DFT results

According to HSE06 on r²SCAN geometries, the O atom (of those within 4 Å) whose 1s level changes most at an O vacancy holding one H (charge -1; with two electrons trapped on metals) in low-density amorphous structure of InGaZnO4 at 5.53 grams per cubic centimetre (remark: such values missed their lab check; a learned potential made the glass; some sites may ionize in a larger cell; some sites aren't minima in HSE06; some sites include a lasting rearrangement of the glass; most sites are probably less stable than at charge +1) has an average absolute ¹⁷O quadrupole coupling constant C_Q for 24 sites of 4.20 MHz, a min abs(C_Q) of ¹⁷O over 24 sites of 1.80 MHz, a maximum absolute nuclear quadrupole coupling constant C_Q of oxygen-17 among 24 sites of 6.22 MHz, a site-to-site variation in the absolute ¹⁷O quadrupole coupling constant C_Q (1σ, 24 sites) of 1.49 MHz, an unsigned ¹⁷O QCC (C_Q), avg. of the 3 O(2 In, 1 Ga) sites of 5.07 MHz and a size of the quadrupole coupling C_Q of ¹⁷O (mean over the 6 sites where it's bonded to 1 In, 1 Ga and 1 Zn) of 4.92 MHz.